Simulation summary

formula	symmetry	system	method	result
tetragonal Sn₂SrCaO₆	P4/mmm, tetragonal	-	DFT-PBEsol	softest optical mode frequency at q = 0 (negative if unstable) -127.2 cm^-1; mean electronic dielectric constant ε_∞ 4.230; n_∞ (orientational average) 2.057; refractive index difference n_e − n_o 0.000
ZnSiN2	R3m	-1.2% biaxial strain in the (0001) plane	DFT (LDA)	softest optical mode frequency at q = 0 (negative if unstable) 160.7 cm^-1
rhombohedral Li₂Na₂OSe	R3̄m, rhombohedral	-	MACE-MPA-0 (machine-learned potential)	softest optical mode frequency at q = 0 (negative if unstable) -222.7 cm^-1
PtS2	-	sheet	DFT-PBEsol	softest optical mode frequency at q = 0 (negative if unstable) 300.3 cm^-1
rutile SnO₂	-	+2% biaxial strain in (110), no Poisson relaxation	rigid-ion Morse (force field)	softest optical mode frequency at q = 0 (negative if unstable) 165.2 cm^-1
WMo	Cmmm	+1% biaxial strain in the (100) plane	EAM (force field)	softest optical mode frequency at q = 0 (negative if unstable) 147.2 cm^-1
MnFeCo3Pt3	P4mm	-	PET-OMat-S (machine-learned potential)	softest optical mode frequency at q = 0 (negative if unstable) 94.95 cm^-1
rhombohedral Al₄TeSe₂S	R3m, rhombohedral	-	DFT (LDA)	softest optical mode frequency at q = 0 (negative if unstable) 22.17 cm^-1
trigonal Cd₃S₂Se	P3m1, trigonal	(0001)-plane biaxial strain: -2%	DFT-PBE	softest optical mode frequency at q = 0 (negative if unstable) 34.68 cm^-1
tetragonal Re₂AuLiO₈	I4̄, tetragonal	-	MACE-MPA-0+D3(BJ) (machine-learned potential)	softest optical mode frequency at q = 0 (negative if unstable) -260.8 cm^-1
hexagonal MgAg₆O₄	P6₃mc, hexagonal	-	MACE-MPA-0 (machine-learned potential)	softest optical mode frequency at q = 0 (negative if unstable) -59.70 cm^-1
trigonal In₄Se₃S	P3m1, trigonal	-	PET-MAD-S 1.6+D3(BJ) (machine-learned potential)	softest optical mode frequency at q = 0 (negative if unstable) 19.34 cm^-1
tetragonal Al₂NiCo	P4/mmm, tetragonal	+2.4% biaxial strain in (100), no Poisson relaxation	EAM (force field)	softest optical mode frequency at q = 0 (negative if unstable) 154.0 cm^-1
Sc2In3BN6	Cm	-	PET-OMat-S (machine-learned potential)	softest optical mode frequency at q = 0 (negative if unstable) -480.7 cm^-1
NiCu2Al3	P-3m1	-	MACE-MPA-0 (machine-learned potential)	softest optical mode frequency at q = 0 (negative if unstable) 101.6 cm^-1
rhombohedral TiBi₂MgS₆	R3, rhombohedral	-	DFT-PBEsol	softest optical mode frequency at q = 0 (negative if unstable) 58.12 cm^-1
SnGeS2	Pmn21	at 8 GPa	DFT (LDA)	softest optical mode frequency at q = 0 (negative if unstable) 46.97 cm^-1
trigonal In₄Te₂SeS	P3m1, trigonal	-	DFT (LDA)	softest optical mode frequency at q = 0 (negative if unstable) 22.12 cm^-1
tetragonal InHgCs₂Br₆	P4/mmm, tetragonal	-	SevenNet-l3i5 (machine-learned potential)	softest optical mode frequency at q = 0 (negative if unstable) 20.01 cm^-1
tetragonal FeCoN₂	P4̄m2, tetragonal	(001)-plane biaxial strain: +1.6%	DFT-PBEsol	softest optical mode frequency at q = 0 (negative if unstable) 128.7 cm^-1
cubic CdF₂	-	in the CaF₂ lattice	revPBE	softest optical mode frequency at q = 0 (negative if unstable) 158.6 cm^-1
tetragonal BiThSe	P4/nmm, tetragonal	in the ThSbSe lattice	SevenNet-l3i5 (machine-learned potential)	softest optical mode frequency at q = 0 (negative if unstable) 31.95 cm^-1
hexagonal ScLuAl₂O₆	P6̄m2, hexagonal	-	SevenNet-l3i5 (machine-learned potential)	softest optical mode frequency at q = 0 (negative if unstable) -170.4 cm^-1
cubic Ca₂OsNaO₆	Fm3̄m, cubic	-	MACE-MPA-0 (machine-learned potential)	softest optical mode frequency at q = 0 (negative if unstable) -229.6 cm^-1